Calculations on the (010) surface of Zr2Co2Al [Immm] (15.6 Å film) with OFR2 yield a D(E) averaged from about 0.2 eV below to about 0.2 eV above E_F of 0.852 states/eV per atom.

With LDA, we obtain for the (110) surface of Sn3Te [P4/mmm] (12.3 Å film) (remark: doubtful) a D(E) averaged from about 0.2 eV below to about 0.2 eV above E_F of 0.489 states/eV per atom.

Calculations on kotulskite (PdTe) [No. 194] with HSE yield a D(E) averaged from about 0.2 eV below to about 0.2 eV above E_F of 0.396 states/eV per atom and a Fermi velocity averaged over the Fermi surface of 7.301 10⁵ m/s.

With HSE, we obtain for a (112̄0) slab of Al₂CaPt [No. 160] (10.8 Å thick) (remark: doubtful) a D(E) averaged from about 0.2 eV below to about 0.2 eV above E_F of 0.327 states/eV per atom.

Calculations on a thin (110)-oriented layer of AuHfPt₂ (about 12 Å thick, with copper in place of the outermost gold) with r²SCAN yield a D(E) averaged from about 0.2 eV below to about 0.2 eV above E_F of 0.350 states/eV per atom.

With SCAN+rVV10, we obtain for a (112̄0) slab of Co₂Cu₃Ni [No. 156] (7.4 Å thick) a D(E) averaged from about 0.2 eV below to about 0.2 eV above E_F of 0.540 states/eV per atom, a near-E_F spin polarization of -40.83 % and a largest local magnetic moment (spin contribution) of 2.057 μ_B.

With HSE12s, we obtain for the (010) surface of La5Ga2 [Ibam] (15.0 Å film) a D(E) averaged from about 0.2 eV below to about 0.2 eV above E_F of 1.060 states/eV per atom.

Calculations on the (010) surface of TiW2NbO8 [Cmm2] (3.4 Å film) with LDA yield a D(E) averaged from about 0.2 eV below to about 0.2 eV above E_F of 0.624 states/eV per atom.

With GGA-PBEsol, we obtain for the (11-20) surface of Co2PdNi4 [R3m] (5.0 Å film) a D(E) averaged from about 0.2 eV below to about 0.2 eV above E_F of 1.517 states/eV per atom, a near-E_F spin polarization of -76.15 % and a largest local magnetic moment (spin contribution) of 1.936 μ_B.

Calculations on the (11-20) surface of SrMgPd4Sn2 [R-3m] (11.3 Å film) with rev-vdW-DF2 (remark: doubtful) yield a D(E) averaged from about 0.2 eV below to about 0.2 eV above E_F of 0.480 states/eV per atom.

Calculations on AgCu [No. 129] with GGA-PBEsol yield a D(E) averaged from about 0.2 eV below to about 0.2 eV above E_F of 0.296 states/eV per atom.

With r2SCAN+rVV10, we obtain for IrAl3 [Cmcm] a D(E) averaged from about 0.2 eV below to about 0.2 eV above E_F of 0.202 states/eV per atom.

Calculations on a (1 0 0) slab of AuPt [No. 65] (6.9 Å thick) with GGA-PBEsol yield a D(E) averaged from about 0.2 eV below to about 0.2 eV above E_F of 0.921 states/eV per atom.

Calculations on a (1 0 0) slab of Ge₂HfNi [No. 129] (7.6 Å thick) with SOGGA yield a D(E) averaged from about 0.2 eV below to about 0.2 eV above E_F of 0.653 states/eV per atom.

With r²SCAN, we obtain for TiTaAlN [P-6m2] a D(E) averaged from about 0.2 eV below to about 0.2 eV above E_F of 0.385 states/eV per atom.

Calculations on monoclinic NiTi with r2SCAN+rVV10 yield a D(E) averaged from about 0.2 eV below to about 0.2 eV above E_F of 0.521 states/eV per atom and a Fermi velocity averaged over the Fermi surface of 2.642 10⁵ m/s.

With rVV10, we obtain for a two-dimensional structure of GeSbTe₃ [No. 160] (1L) (remark: doubtful) a D(E) averaged from about 0.2 eV below to about 0.2 eV above E_F of 0.601 states/eV per atom.

Calculations on a (0 0 1) slab of westerveldite (AsFe) (5.9 Å thick) with BEEF-vdW (remark: not the ground state) yield a D(E) averaged from about 0.2 eV below to about 0.2 eV above E_F of 1.009 states/eV per atom, a near-E_F spin polarization of -37.37 % and a largest local magnetic moment (spin contribution) of 2.084 μ_B.

With HSE, we obtain for a thin (001)-oriented layer of AgAlZr (~11 Å thick, indexed on the ordered crystal's axes, outermost Ag replaced by Au) a D(E) averaged from about 0.2 eV below to about 0.2 eV above E_F of 0.407 states/eV per atom.

Calculations on a thin (110)-oriented layer of MgZn₂Zr (about 12 Å thick, with hafnium in place of the outermost magnesium) with GGA-PBEsol yield a D(E) averaged from about 0.2 eV below to about 0.2 eV above E_F of 0.704 states/eV per atom.

Calculations on a (1 0 0) slab of HfNb₂O₈Ti [No. 35] (10.1 Å thick) with r²SCAN yield a D(E) averaged from about 0.2 eV below to about 0.2 eV above E_F of 0.211 states/eV per atom, a near-E_F spin polarization of 41.84 % and a largest local magnetic moment (spin contribution) of 0.554 μ_B.

With HSE, we obtain for a (0 0 1) slab of S₄SnV [No. 14] (9.3 Å thick) a D(E) averaged from about 0.2 eV below to about 0.2 eV above E_F of 0.115 states/eV per atom, a near-E_F spin polarization of 15.79 % and a largest local magnetic moment (spin contribution) of 1.804 μ_B.

Calculations on the (10-10) surface of Au2In6Sn [P-3m1] (16.1 Å film) with BEEF-vdW (remark: doubtful) yield a D(E) averaged from about 0.2 eV below to about 0.2 eV above E_F of 0.358 states/eV per atom.

With r²SCAN, we obtain for the (100) surface of NbMo [P4/nmm] (6.8 Å film) a D(E) averaged from about 0.2 eV below to about 0.2 eV above E_F of 1.033 states/eV per atom.